Relaxed structures from a DFT study of interstitial Ti in MgZnSe2 (P-4m2)

They can include metastable forms and reference structures, such as a clean host or a free molecule. Learned potentials proposed many of the starting structures, and made any amorphous part.

A periodic cell (Mg12Se24TiZn12, charge +4), relaxed in DD-RSH-CAM:
49
Lattice="-4.0806 -8.1612 -5.8158 4.0806 -8.1612 5.8158 -8.1612 4.0806 5.8158" pbc="T T T"
Zn -2.071 -10.201 -2.903
Zn -6.429 -6.159 -2.709
Zn -2.032 -6.133 -2.673
Se -6.016 -4.087 -1.56
Se -2.119 -12.24 -1.548
Se -6.103 -8.214 -1.546
Se -2.055 -8.2 -1.496
Se -2.008 -4.058 -1.504
Mg -0.239 -12.059 0.009
Mg -8.091 -8.184 0.011
Mg -4.1 -8.161 -0.01
Mg -7.923 -4.261 0.011
Mg -4.016 -4.14 0.014
Mg -0.005 -4.122 0.031
Mg -0.187 -0.22 -0.026
Mg -0.063 -8.132 0.05
Se 0.123 -14.306 1.386
Se -4.082 -2.053 1.443
Se -8.26 -2.019 1.39
Se -4.052 -10.195 1.493
Se -0.018 -10.16 1.541
Se -4.042 -6.161 1.519
Se -0.008 -6.119 1.516
Se 0.003 -2.1 1.525
Se -8.153 -6.181 1.562
Zn -6.121 -10.196 2.669
Zn -6.071 -5.793 2.706
Zn -2.054 -10.164 2.913
Zn 1.986 -10.204 2.928
Zn -2.001 -6.086 2.923
Zn 1.997 -6.111 2.901
Zn -2.056 -2.092 2.861
Zn -5.733 -2.045 3.166
Se 1.998 -8.153 4.261
Se -2.01 -8.143 4.284
Se -2.1 -4.069 4.296
Se -6.082 -12.132 4.43
Se -6.146 -8.273 4.438
Se -6.164 -4.078 4.379
Se -6.1 0.014 4.366
Ti -6.11 -10.204 5.819
Mg 0.006 -8.163 5.786
Mg -3.913 -7.917 5.805
Mg -4.07 -4.05 5.83
Mg -0.069 -4.021 5.754
Se 0.009 -6.08 7.253
Se -4.125 -2.03 7.335
Se -4.1 -6.035 7.398
Zn -2.009 -6.44 8.498

A periodic cell (Mg12Se24TiZn12, charge +3, net moment 1 μB), relaxed in DD-RSH-CAM:
49
Lattice="-4.0806 -8.1612 -5.8158 4.0806 -8.1612 5.8158 -8.1612 4.0806 5.8158" pbc="T T T"
Zn -2.066 -10.205 -2.906
Zn -6.309 -6.149 -2.784
Zn -2.032 -6.129 -2.698
Se -2.105 -12.241 -1.539
Se -6.106 -8.195 -1.537
Se -2.049 -8.197 -1.492
Se -6.032 -4.085 -1.549
Se -2.017 -4.056 -1.495
Mg -0.19 -12.086 0.005
Mg -8.118 -8.182 -0.01
Mg -4.096 -8.161 -0.008
Mg -0.041 -8.137 0.038
Mg -7.962 -4.239 0.01
Mg -4.034 -4.119 0.019
Mg 0.001 -4.111 0.025
Mg -0.154 -0.181 -0.017
Se 0.055 -14.299 1.445
Se -4.053 -10.199 1.49
Se -0.011 -10.162 1.537
Se -8.158 -6.185 1.547
Se -4.056 -6.152 1.515
Se -0.005 -6.119 1.512
Se -0.004 -2.092 1.527
Se -8.192 -2.033 1.454
Se -4.084 -2.046 1.464
Zn -6.121 -10.197 2.697
Zn -6.087 -5.92 2.776
Zn -2.048 -10.172 2.914
Zn 2.003 -10.199 2.925
Zn -2.013 -6.095 2.915
Zn 2.007 -6.113 2.901
Zn -2.058 -2.078 2.882
Zn -5.883 -2.045 3.064
Se 2.001 -8.153 4.275
Se -2.011 -8.144 4.289
Se -6.159 -4.083 4.348
Se -2.086 -4.075 4.3
Se -6.115 0.009 4.337
Se -6.087 -12.199 4.374
Se -6.129 -8.205 4.382
Ti -6.11 -10.202 5.82
Mg 0.002 -8.159 5.8
Mg -3.927 -7.969 5.826
Mg -4.081 -4.054 5.813
Mg -0.053 -4.043 5.77
Se 0.01 -6.089 7.278
Se -4.12 -2.032 7.32
Se -4.092 -6.041 7.382
Zn -2.013 -6.313 8.584

A periodic cell (Mg12Se24TiZn12, charge +2, net moment 2 μB), relaxed in DD-RSH-CAM:
49
Lattice="-4.0806 -8.1612 -5.8158 4.0806 -8.1612 5.8158 -8.1612 4.0806 5.8158" pbc="T T T"
Zn -6.128 -6.183 -2.937
Zn -2.027 -5.824 -2.752
Zn -2.039 -10.485 -2.718
Se -5.928 -4.076 -1.666
Se -2.065 -8.156 -1.598
Se -6.151 -8.142 -1.48
Se -2.079 -12.425 -1.397
Se -2.008 -3.881 -1.427
Mg -7.884 -4.07 -0.207
Mg -4.115 -8.169 -0.001
Mg -4.062 -4.05 0.045
Se -0.039 -10.186 1.41
Se 0.074 -14.371 1.498
Se -4.115 -10.199 1.514
Se -4.118 -6.12 1.474
Se -0.082 -6.089 1.452
Se -8.245 -6.033 1.504
Ti -10.202 -4.073 1.498
Se -8.22 -2.102 1.493
Se -4.098 -2 1.504
Se 0.061 -1.926 1.531
Zn -2.041 -10.134 2.844
Zn -6.133 -10.163 2.938
Zn -6.118 -6.077 2.909
Zn -2.094 -6.111 2.903
Zn -6.107 -2.054 2.923
Zn -2.084 -1.993 2.931
Se 1.819 -8.15 4.199
Se -2.122 -8.152 4.295
Se -6.155 -8.122 4.294
Se -6.111 -4.068 4.307
Se -2.046 -4.055 4.266
Se -6.128 -0.012 4.31
Se -6.119 -12.229 4.451
Mg 3.808 -8.156 5.6
Mg -8.139 -8.192 5.825
Mg -4.134 -8.136 5.813
Mg -0.126 -8.125 5.828
Mg -4.06 -4.059 5.805
Mg -8.158 -4.043 5.763
Mg -4.113 0.003 5.834
Mg -8.104 0.063 5.85
Mg -0.089 -4.083 5.857
Se -4.061 -6.098 7.331
Se -4.084 -2.034 7.345
Se -0.027 -6.109 7.36
Zn -6.165 -6.067 8.598
Zn -6.19 -2.063 8.611
Zn -2.049 -6.133 8.77

A periodic cell (Mg12Se24TiZn12, charge +1, net moment 3 μB), relaxed in DD-RSH-CAM with forces of up to 0.10 eV/Å left:
49
Lattice="-4.0806 -8.1612 -5.8158 4.0806 -8.1612 5.8158 -8.1612 4.0806 5.8158" pbc="T T T"
Zn -6.116 -6.183 -2.956
Zn -2.049 -10.38 -2.758
Zn -2.047 -5.923 -2.772
Se -5.966 -4.082 -1.652
Se -2.076 -8.152 -1.523
Se -6.149 -8.148 -1.485
Se -2.021 -3.936 -1.464
Se -2.075 -12.361 -1.438
Mg -7.923 -4.073 -0.165
Mg -4.117 -8.159 0.015
Mg -8.186 -8.135 0.025
Mg -4.069 -4.055 0.026
Se -0.034 -10.194 1.42
Se 0.029 -14.365 1.465
Se -4.126 -10.196 1.523
Se -4.114 -6.106 1.496
Se -0.062 -6.084 1.456
Se -8.201 -6.038 1.495
Ti -10.209 -4.072 1.522
Se -8.196 -2.098 1.482
Se -4.096 -2.009 1.505
Se 0.018 -1.946 1.497
Zn -2.044 -10.145 2.85
Zn -6.136 -6.076 2.912
Zn -2.077 -6.098 2.903
Zn -6.131 -2.049 2.901
Zn -2.057 -1.996 2.908
Zn -6.136 -10.188 2.967
Se 1.847 -8.151 4.191
Se -6.141 -8.125 4.305
Se -2.106 -8.145 4.292
Se -6.116 -4.058 4.317
Se -2.054 -4.048 4.284
Se -6.119 -0.008 4.31
Se -6.124 -12.232 4.438
Mg 3.834 -8.167 5.631
Mg -8.15 -8.2 5.817
Mg -4.119 -8.16 5.827
Mg -0.098 -8.134 5.821
Mg -4.069 -4.059 5.818
Mg -0.066 -4.076 5.848
Mg -8.17 -4.046 5.776
Mg -8.123 0.064 5.83
Se -4.058 -6.107 7.325
Se -0.032 -6.112 7.347
Se -4.074 -2.024 7.341
Zn -6.159 -6.09 8.607
Zn -6.173 -2.038 8.625
Zn -2.048 -6.11 8.782

A periodic cell (Mg12Se24TiZn12, net moment 2 μB), relaxed in DD-RSH-CAM:
49
Lattice="-4.0806 -8.1612 -5.8158 4.0806 -8.1612 5.8158 -8.1612 4.0806 5.8158" pbc="T T T"
Zn -6.161 -6.07 -3.058
Zn -2.06 -10.195 -2.908
Zn -2.075 -6.119 -2.882
Se -2.01 -12.238 -1.518
Se -2.05 -8.154 -1.492
Se -2.052 -4.085 -1.417
Se -6.033 -7.447 -1.053
Mg -4.351 -4.298 -0.289
Mg 0 -8.13 0.004
Mg -8.221 -4.059 -0.034
Mg -8.182 -8.047 0.083
Mg -3.947 -8.02 0.147
Se -4.306 -2.285 1.174
Se 0.185 -2.17 1.285
Se -4.141 -10.187 1.393
Se 0.008 -14.305 1.463
Se 0.019 -10.201 1.47
Se -0.036 -6.045 1.502
Se -8.237 -2.043 1.513
Se -8.163 -6.015 1.581
Se -3.931 -5.955 1.635
Ti -2.082 -3.519 1.931
Zn -2.091 -10.204 2.743
Zn -6.108 -2.144 2.779
Zn -6.133 -10.193 2.86
Zn 2.02 -10.216 2.942
Zn -6.084 -6.064 2.911
Zn -1.96 -6.357 3.104
Zn -2.112 -1.36 3.401
Se -2.255 -12.192 4.081
Se -5.915 -0.078 4.128
Se -6.149 -12.241 4.234
Se -2.082 -8.366 4.336
Se -6.098 -8.149 4.252
Se 2.028 -8.143 4.272
Se -6.118 -4.051 4.336
Se -2.012 -4.359 4.441
Mg -7.927 -0.075 5.583
Mg -0.001 -8.291 5.767
Mg -8.12 -8.166 5.778
Mg -4.119 -8.172 5.83
Mg -4.08 -4.102 5.83
Mg 0.051 -4.134 5.802
Se -0.011 -6.231 7.229
Se -4.119 -6.147 7.346
Se -4.092 -2.013 7.274
Zn -2.022 -6.126 8.663
Zn -6.117 -2.014 8.693
Mg -4.085 -4.126 11.587

A periodic cell (Mg12Se24TiZn12, charge -1, net moment 1 μB), relaxed in DD-RSH-CAM:
49
Lattice="-4.0806 -8.1612 -5.8158 4.0806 -8.1612 5.8158 -8.1612 4.0806 5.8158" pbc="T T T"
Zn -6.307 -6.044 -2.952
Ti -3.736 -8.366 -2.779
Se -2.07 -4.083 -1.721
Se -6.106 -8.21 -1.558
Se -1.982 -12.115 -1.539
Se -6.112 -4.089 -1.51
Se -2.28 -7.307 -0.929
Mg -0.144 -4.16 -0.174
Mg -4.008 -12.195 -0.052
Mg -3.963 -4.175 -0.113
Mg -8.133 -4.14 0.007
Mg -0.055 -12.305 0.073
Mg -0.176 -8.099 0.115
Mg -4.275 -8.002 0.356
Se -7.834 -6.264 1.354
Se -4.114 -2.091 1.436
Se -0.169 -2.132 1.36
Se -7.885 -1.998 1.366
Se -0.198 -14.364 1.544
Se -4.108 -10.213 1.546
Se -0.039 -10.203 1.488
Se 0.053 -6.022 1.556
Se -4.121 -5.933 1.751
Zn -9.813 -3.136 2.241
Zn -9.839 -5.834 2.754
Zn -2.136 -2.191 2.809
Zn -6.131 -10.229 2.943
Zn -2.037 -10.209 2.919
Zn -1.971 -6.073 2.928
Zn -6.045 -2.051 2.943
Zn 1.981 -10.153 2.953
Zn 2.048 -6.007 2.986
Zn -6.127 -6.099 3.108
Se -6.095 -12.284 4.291
Se -2.014 -8.141 4.279
Se 2.037 -8.094 4.282
Se -6.121 0.009 4.305
Se -6.153 -8.212 4.395
Se -2.058 -4.057 4.382
Se -6.273 -4.026 4.419
Mg 0.021 -8.176 5.797
Mg -4.05 -8.103 5.785
Mg -4.148 -4.073 5.826
Mg -4.086 -0.125 5.779
Se -4.156 -6.097 7.302
Se -0.126 -6.105 7.253
Se -4.084 -2.068 7.356
Zn -2.125 -6.129 8.678
Mg -4.062 -4.101 11.58

A periodic cell (Mg12Se24TiZn12, charge -2), relaxed in DD-RSH-CAM:
49
Lattice="-4.0806 -8.1612 -5.8158 4.0806 -8.1612 5.8158 -8.1612 4.0806 5.8158" pbc="T T T"
Ti -3.915 -8.392 -2.93
Zn -6.348 -5.898 -2.91
Zn -2.198 -10.198 -2.817
Se -2.145 -4.096 -1.697
Se -1.917 -12.311 -1.46
Se -6.157 -7.887 -1.513
Se -6.026 -3.952 -1.5
Se -2.239 -7.477 -1.198
Mg -0.202 -3.953 -0.161
Mg -8.041 -4.151 -0.083
Mg -8.176 -8.101 -0.049
Mg -0.126 -8.026 0.01
Mg -3.955 -4 0.042
Mg -3.97 -12.333 0.055
Mg 0.069 -12.263 0.096
Mg -4.223 -8.159 0.149
Se -0.697 -1.855 1.135
Se -0.043 -10.114 1.438
Se -8.058 -2.066 1.395
Se -0.273 -14.272 1.538
Se -4.067 -10.251 1.548
Se -8.111 -6.145 1.538
Se -0.003 -5.937 1.474
Se -4.098 -6.068 1.607
Se -4.032 -2.083 1.662
Zn -9.909 -3.501 1.992
Zn -6.119 -10.201 2.893
Zn -2.013 -10.12 2.92
Zn -2.008 -6.14 2.892
Zn -6.086 -2.035 2.858
Zn 1.954 -10.175 2.972
Zn -6.121 -6.091 2.963
Zn -0.838 -2.321 3.778
Se -6.052 -12.259 4.225
Se 2.022 -8.054 4.203
Se -6.102 -8.18 4.331
Se -1.952 -8.135 4.337
Se -6.188 0.014 4.328
Se -6.226 -4.041 4.357
Se -2.035 -4.278 4.49
Mg -8.112 -12.095 5.666
Mg -4.034 -8.153 5.787
Mg -4.161 -4.067 5.822
Mg 0.116 -8.323 5.9
Se -0.137 -6.201 7.306
Se -4.19 -6.117 7.296
Se -4.056 -1.995 7.267
Zn -2.163 -6.163 8.681
Zn -6.121 -1.975 8.651

A periodic cell (Mg12Se24TiZn12, charge -2, net moment 2 μB), relaxed in DD-RSH-CAM:
49
Lattice="-4.0806 -8.1612 -5.8158 4.0806 -8.1612 5.8158 -8.1612 4.0806 5.8158" pbc="T T T"
Ti -4.062 -8.224 -2.936
Zn -6.306 -5.956 -2.893
Zn -2.263 -10.081 -2.832
Se -2.18 -4.132 -1.754
Se -1.938 -12.228 -1.508
Se -6.048 -4.014 -1.478
Se -6.206 -7.955 -1.43
Se -2.138 -7.482 -1.166
Mg -0.237 -4.022 -0.21
Mg -3.961 -12.311 0.046
Mg -8.084 -4.173 -0.049
Mg -3.941 -3.992 0.032
Mg -4.151 -8.17 0.113
Mg -0.065 -8.029 0.056
Se -0.727 -1.96 1.105
Se -0.269 -14.224 1.432
Se -8.056 -2.081 1.401
Se -4.061 -10.247 1.546
Se -0.036 -10.113 1.473
Se 0.021 -5.939 1.497
Se -8.164 -6.139 1.596
Se -4.099 -6.07 1.584
Se -4.042 -2.067 1.634
Zn -9.936 -3.436 2.072
Zn -6.11 -10.207 2.899
Zn -2.019 -10.163 2.943
Zn -2.01 -6.141 2.88
Zn -6.077 -2.044 2.858
Zn 1.972 -10.176 2.99
Zn -6.114 -6.093 2.954
Zn -0.787 -2.332 3.668
Se -6.058 -12.268 4.236
Se 2.033 -8.052 4.22
Se -6.087 -8.177 4.326
Se -1.971 -8.143 4.331
Se -6.198 0.003 4.317
Se -6.19 -4.051 4.361
Se -2.007 -4.252 4.462
Mg -8.108 -12.187 5.703
Mg -4.036 -8.159 5.806
Mg -8.109 -8.102 5.849
Mg -4.125 -4.069 5.818
Mg -4.169 0.06 5.831
Mg 0.096 -8.309 5.877
Se -0.091 -6.194 7.306
Se -4.161 -6.114 7.301
Se -4.053 -2.012 7.287
Zn -2.127 -6.163 8.678
Zn -6.108 -1.962 8.683

A periodic cell (Mg12Se24TiZn12, charge -2, net moment 2 μB), relaxed in DD-RSH-CAM:
49
Lattice="-4.0806 -8.1612 -5.8158 4.0806 -8.1612 5.8158 -8.1612 4.0806 5.8158" pbc="T T T"
Ti -4.079 -8.211 -2.933
Zn -6.3 -5.963 -2.893
Zn -2.285 -10.089 -2.804
Se -2.169 -4.112 -1.75
Se -1.943 -12.239 -1.506
Se -6.031 -4.007 -1.495
Se -6.21 -7.952 -1.417
Se -2.135 -7.448 -1.185
Mg -0.241 -4 -0.19
Mg -8.055 -4.155 -0.068
Mg -8.253 -8.082 0.021
Mg -0.069 -8.024 0.039
Mg -3.934 -3.995 0.032
Mg -3.964 -12.337 0.06
Mg -4.137 -8.187 0.094
Se -0.796 -1.947 1.12
Se -0.266 -14.218 1.431
Se -8.089 -2.077 1.403
Se -4.061 -10.256 1.541
Se -0.034 -10.103 1.46
Se 0.026 -5.939 1.493
Se -8.16 -6.113 1.601
Se -4.086 -6.083 1.575
Se -4.077 -2.076 1.64
Zn -9.916 -3.513 2.062
Zn -6.109 -10.208 2.9
Zn -2.012 -10.152 2.933
Zn -6.098 -6.095 2.945
Zn -2.002 -6.145 2.878
Zn -6.112 -2.047 2.861
Zn 1.976 -10.16 2.984
Zn -0.777 -2.343 3.672
Se -6.051 -12.271 4.24
Se 2.049 -8.048 4.228
Se -6.088 -8.178 4.321
Se -1.965 -8.143 4.334
Se -6.208 0.006 4.331
Se -6.189 -4.055 4.355
Se -2.003 -4.254 4.462
Mg -8.088 -12.194 5.729
Mg -4.04 -8.157 5.802
Mg -8.108 -8.103 5.849
Mg -4.122 -4.057 5.812
Mg 0.11 -8.323 5.881
Se -0.094 -6.212 7.32
Se -4.162 -6.107 7.293
Se -4.046 -2.001 7.279
Zn -2.137 -6.171 8.683
Zn -6.102 -1.97 8.675

A periodic cell (Mg12Se24TiZn12, charge -1, net moment 3 μB), relaxed in DD-RSH-CAM:
49
Lattice="-4.0806 -8.1612 -5.8158 4.0806 -8.1612 5.8158 -8.1612 4.0806 5.8158" pbc="T T T"
Zn -6.259 -6.059 -2.966
Ti -3.82 -8.216 -2.75
Se -2.035 -11.975 -1.661
Se -2.061 -4.321 -1.708
Se -6.174 -8.174 -1.52
Se -6.108 -4.081 -1.532
Se -2.166 -8.012 -0.861
Mg -3.991 -12.165 -0.093
Mg -3.985 -4.128 -0.112
Mg -0.137 -4.146 -0.138
Mg -0.137 -12.225 -0.049
Mg -8.113 -4.109 0.002
Mg 0.023 -8.139 0.222
Mg -4.304 -8.105 0.336
Se -0.218 -14.294 1.389
Se -7.83 -6.22 1.386
Se -4.083 -2.069 1.438
Se -0.175 -2.117 1.359
Se -7.873 -1.988 1.373
Se 0.007 -10.267 1.546
Se -4.16 -10.27 1.602
Se -4.099 -5.973 1.645
Se 0.061 -6.017 1.562
Zn -9.912 -5.505 2.409
Zn -9.885 -2.855 2.38
Zn -2.05 -10.191 2.893
Zn -1.988 -6.081 2.899
Zn -2.1 -2.13 2.862
Zn -6.157 -10.251 3.006
Zn 2 -10.334 3.006
Zn 2.037 -5.965 3.029
Zn -6.01 -2.034 2.951
Zn -6.057 -6.089 3.083
Se 1.972 -8.155 4.219
Se -2.039 -8.133 4.276
Se -6.126 0.011 4.326
Se -6.136 -12.298 4.37
Se -6.153 -8.185 4.389
Se -2.058 -4.069 4.365
Se -6.173 -4.027 4.419
Mg 3.974 -8.198 5.746
Mg -0.001 -8.157 5.794
Mg -4.06 -8.088 5.796
Mg -4.114 -0.104 5.835
Mg -4.09 -4.078 5.877
Se -0.099 -6.079 7.242
Se -4.131 -6.113 7.357
Se -4.095 -2.064 7.397
Zn -2.075 -6.115 8.704

A periodic cell (Mg12Se24TiZn12, net moment 2 μB), relaxed in HSE06 with forces of up to 0.12 eV/Å left:
49
Lattice="-4.0806 -8.1612 -5.8158 4.0806 -8.1612 5.8158 -8.1612 4.0806 5.8158" pbc="T T T"
Zn -6.159 -6.064 -3.066
Zn -2.052 -10.197 -2.908
Zn -2.074 -6.12 -2.882
Se -2.006 -12.239 -1.535
Se -2.053 -8.157 -1.506
Se -2.053 -4.083 -1.436
Se -6.039 -7.505 -1.114
Mg -4.342 -4.285 -0.276
Mg -4.016 -12.295 -0.002
Mg -0.002 -8.13 0.002
Mg -8.218 -4.062 -0.034
Mg -8.187 -8.057 0.079
Mg -3.95 -8.025 0.144
Se -4.311 -2.269 1.202
Se 0.173 -2.16 1.324
Se -4.132 -10.185 1.417
Se 0.01 -14.309 1.477
Se 0.017 -10.201 1.48
Se -0.028 -6.048 1.517
Se -8.241 -2.04 1.519
Se -8.157 -6.024 1.588
Se -3.942 -5.955 1.643
Ti -2.093 -3.509 1.948
Zn -2.081 -10.199 2.753
Zn -6.122 -2.142 2.784
Zn -6.129 -10.194 2.863
Zn 2.018 -10.22 2.936
Zn -6.086 -6.066 2.914
Zn -1.957 -6.316 3.096
Zn -2.115 -1.392 3.351
Se -2.243 -12.195 4.076
Se -5.932 -0.078 4.125
Se -6.146 -12.244 4.219
Se -6.101 -8.151 4.24
Se -2.074 -8.336 4.305
Se 2.036 -8.149 4.254
Se -6.12 -4.053 4.323
Se -2.007 -4.337 4.449
Mg -7.943 -0.062 5.603
Mg 0.003 -8.287 5.758
Mg -8.122 -8.169 5.779
Mg -4.113 -8.17 5.821
Mg -4.087 -4.104 5.838
Se -0.014 -6.234 7.246
Se -4.089 -2.015 7.295
Se -4.116 -6.151 7.36
Zn -2.025 -6.13 8.667
Zn -6.115 -2.017 8.694
Mg -4.082 -4.13 11.588

A periodic cell (Mg12Se24TiZn12, net moment 2 μB), relaxed in DD-RSH-CAM with forces of up to 0.12 eV/Å left:
49
Lattice="-4.0806 -8.1612 -5.8158 4.0806 -8.1612 5.8158 -8.1612 4.0806 5.8158" pbc="T T T"
Zn -6.159 -6.075 -3.051
Zn -2.056 -10.196 -2.907
Zn -2.074 -6.115 -2.875
Se -2.01 -12.234 -1.513
Se -2.05 -8.154 -1.488
Se -2.048 -4.081 -1.406
Se -6.047 -7.505 -1.084
Mg -4.348 -4.256 -0.276
Mg -0.006 -8.124 0.01
Mg -8.225 -4.062 -0.03
Mg -8.191 -8.057 0.081
Mg -3.959 -8.02 0.14
Se -4.29 -2.263 1.196
Se 0.186 -2.169 1.29
Se -4.134 -10.183 1.4
Se 0.013 -14.303 1.467
Se 0.022 -10.198 1.476
Se -0.042 -6.033 1.505
Se -8.24 -2.042 1.509
Se -8.163 -6.024 1.576
Se -3.937 -5.95 1.619
Ti -2.069 -3.559 1.901
Zn -2.085 -10.213 2.753
Zn -6.118 -2.149 2.778
Zn -6.13 -10.188 2.863
Zn 2.022 -10.214 2.947
Zn -6.086 -6.062 2.908
Zn -1.968 -6.358 3.099
Zn -2.086 -1.397 3.353
Se -2.254 -12.205 4.095
Se -5.918 -0.079 4.119
Se -6.148 -12.238 4.236
Se -2.078 -8.369 4.34
Se -6.1 -8.143 4.254
Se 2.032 -8.141 4.276
Se -6.128 -4.054 4.339
Se -2.025 -4.352 4.43
Mg -7.917 -0.065 5.583
Mg 0.001 -8.277 5.77
Mg -8.12 -8.164 5.782
Mg -4.116 -8.169 5.827
Mg -4.087 -4.105 5.831
Mg 0.038 -4.125 5.795
Se -0.013 -6.215 7.228
Se -4.119 -6.146 7.348
Se -4.094 -2.017 7.282
Zn -2.021 -6.122 8.663
Zn -6.117 -2.009 8.701
Mg -4.08 -4.126 11.591
